Computed values

r²SCAN run on Sn2Ba (P-3m1), (0001) face finished: electron work function = 1.52 eV
r²SCAN run on HoIrSi2 (Cmcm), (110) surface finished: electron work function = 3.46 eV
r²SCAN run on Ga2Zn15Y2 (R-3m), (10-11) face finished: electron work function = 4.11 eV
r²SCAN run on Al3CuNb2 (P4_332), (100) face finished: electron work function = 4.15 eV
r²SCAN run on RhMnGe4 (I4/mcm), (211) face finished: electron work function = 4.59 eV
GGA-PBEsol run on GaIn2Na (P4/mmm), (112) face finished: electron work function = 3.27 eV
r²SCAN run on ZnAgCa (C2/m), (20-1) face finished: electron work function = 2.88 eV
GGA-PBEsol run on CrB-type VB, (010) face finished: electron work function = 3.93 eV
r²SCAN run on Rh7Nb3 (C2/m), (310) face finished: electron work function = 4.54 eV
r²SCAN run on ZnPtSr (Pnma), (101) face finished: electron work function = 2.40 eV
r²SCAN run on β1-NiZn (P4/mmm), (201) surface, no spin finished: electron work function = 4.36 eV
r²SCAN run on Ni2TaGa (Fm-3m), (211) surface, no spin finished: electron work function = 4.44 eV
r2SCAN+rVV10 run on Ni7Ta3 (P-1), (1-10) face, without spin polarization finished: electron work function = 4.72 eV
r²SCAN run on Al3Zr2 (Fdd2), (100) face finished: electron work function = 3.85 eV
r²SCAN run on Pd6La2H (Fm-3m), (110) face finished: electron work function = 3.40 eV
GGA-PBEsol run on CrNb4Si3 (I4/mcm), (100) face, without spin polarization finished: electron work function = 4.27 eV